At the DFT-LDA level, the (0001) surface of MgNi3 (P63/mmc) (4.1 Å film) (remark: doubtful) shows a net magnetic moment of 0.37 μB per atom.
According to vdW-DF-cx, the (010) face of Ba$_{2}$CoN$_{2}$ (No. 12) (5.6 Å thick film) has a net magnetic moment of 0.23 μB per atom.
According to r2SCAN meta-GGA, the (100) face of FeCoPtNi (No. 119) (5.5 Å thick film) has a net magnetic moment of 1.60 μB per atom.
According to r2SCAN meta-GGA, Mo$_{4}$Rh$_{8}$CoNi$_{3}$ (No. 8) has a net magnetic moment of 0.11 μB per atom.
According to r2SCAN meta-GGA, the (110) face of FeCo$_{4}$Ge (No. 12) (12.6 Å thick film) has a net magnetic moment of 1.56 μB per atom.
At the r2SCAN meta-GGA level, a (100) film of TiNb2Ga2 (about 14 Å thick (on the ordered crystal's own axes), with Al for the outermost Ga) shows a net magnetic moment of 0.19 μB per atom.
According to r2SCAN+rVV10, LiLa2ReO6 (P21/c) has a net magnetic moment of 0.20 μB per atom.
According to HISS, the (010) surface of CsCo3O6 (C2/m) (8.4 Å film) has a net magnetic moment of 0.40 μB per atom.
According to r2SCAN meta-GGA, Co8FeRu5Ni2 (I-42m) has a net magnetic moment of 1.53 μB per atom.
According to GGA-PBEsol, a (111) film of Hf2Co6B (about 9 Å thick (on the ordered crystal's own axes), with Ir for the outermost Co) has a net magnetic moment of 0.13 μB per atom.
At the r2SCAN meta-GGA level, Zn$_{2}$AlIn$_{2}$MnS$_{8}$ (No. 12) shows a net magnetic moment of 0.29 μB per atom.
According to HSE06 hybrid DFT, a (11$\bar{2}$0)-cut slab of PtNiO$_{2}$ (thickness t ≈ 7 Å (ordered-cell indices), Co substitution at the outermost Ni sites) has a net magnetic moment of 0.35 μB per atom.
According to HSE06 hybrid DFT, the (11-20) surface of BaIrGeO6 (P312) (5.1 Å film) (remark: not the ground state) has a net magnetic moment of 0.11 μB per atom.
According to r2SCAN meta-GGA, BaMnPF (No. 129) has a net magnetic moment of 1.21 μB per atom.
According to GGA-PBEsol, the (001) surface of K2IrBr6 (C2/m) (11.9 Å film) has a net magnetic moment of 0.10 μB per atom.
At the HISS level, the (101) face of BaSr$_{2}$Fe$_{2}$O$_{6}$ (No. 139) (3.8 Å thick film) (remark: not the ground state) shows a net magnetic moment of 0.91 μB per atom.
According to r2SCAN meta-GGA, the (11$\bar{2}$0) face of CoPdCuSn (No. 156) (5.8 Å thick film) has a net magnetic moment of 0.47 μB per atom.
At the HSE12s level, the (11$\bar{2}$0) face of AuCrTe$_{2}$ (No. 166) (5.9 Å thick film) shows a net magnetic moment of 0.75 μB per atom.
According to GGA-PBEsol, the (100) surface of MnPt7Si2 (I4/mmm) (7.9 Å film) (remark: not the ground state) has a net magnetic moment of 0.41 μB per atom.
At the r2SCAN meta-GGA level, Mn$_{2}$FePdCoNi (No. 107) shows a net magnetic moment of 2.29 μB per atom.
At the HSE06 hybrid DFT level, RhPd$_{3}$ (No. 139) shows a net magnetic moment of 0.71 μB per atom.
At the GGA-PBEsol level, Ru6Cu2IrCo6 (Cm) (remark: not the ground state) shows a net magnetic moment of 0.44 μB per atom.
At the r2SCAN meta-GGA level, the (010) face of Co$_{4}$PdNi$_{3}$ (No. 12) (5.0 Å thick film) shows a net magnetic moment of 1.31 μB per atom.
At the r2SCAN meta-GGA level, the (10$\bar{1}$0) face of LiOsF$_{6}$ (No. 148) (4.6 Å thick film) shows a net magnetic moment of 0.38 μB per atom.